According to mBJ, ordered MgSn0.5Ge0.5N2 (Pc) (+1% biaxial strain in the (001) plane) has an electron effective mass of 0.30 m_0.